Simulation summary

* low-density a-InGaZnO<sub>4</sub> model with ρ = 5.24 g·cm⁻³, O atom (bonded to 2 In and 1 Ga; 2.87 Å from the defect) at an O vacancy (charge 0; the missing O was bonded to 2 In and 1 Zn; nearest metals In at 1.8 Å, Zn at 2.1 Å, In at 2.5 Å, Ga at 3.1 Å and Ga at 3.6 Å): HSE06 on r2SCAN geometries (remark: such values missed their lab check; a learned potential made the glass) quadrupole coupling C_Q of ¹⁷O 5.96 MHz
* amorphous 3:1:2 indium-gallium-zinc oxide, O atom (bonded to 4 In; 3.65 Å from the defect) at an O vacancy (charge +2; the missing O was bonded to 1 In, 2 Ga and 1 Zn; nearest metals Zn at 2.0 Å, In at 2.1 Å, Ga at 2.2 Å, Ga at 2.3 Å and In at 3.7 Å): HSE06 on r2SCAN geometries (remark: such values missed their lab check; a learned potential made the glass; includes a lasting rearrangement of the glass) quadrupole coupling C_Q of ¹⁷O -3.01 MHz
* amorphous 5:1:3 indium-gallium-zinc oxide, O atom (bonded to 2 In, 1 Ga and 1 Zn at 2.02 to 2.40 Å), quenched sample no. 4, free of defects: HSE06 on r2SCAN geometries (remark: such values missed their lab check; a learned potential made the glass) quadrupole coupling C_Q of ¹⁷O 4.94 MHz
* amorphous 2:1:2 indium-gallium-zinc oxide, O atom (bonded to 2 In, 1 Ga and 1 Zn; 2.68 Å from the defect) at an O vacancy holding one H (charge -1; as H on metal; the missing O was bonded to 2 In and 2 Zn; nearest metals Zn at 2.0 Å, In at 2.1 Å, In at 2.3 Å, Zn at 2.4 Å and Ga at 2.7 Å): r2SCAN (remark: such values missed their lab check; a learned potential made the glass; it may ionize in a larger cell; metals trap two of the electrons, and in HSE06 such forms are almost never as stable as charge +1) quadrupole coupling C_Q of ¹⁷O 3.42 MHz, field-gradient asymmetry η 0.68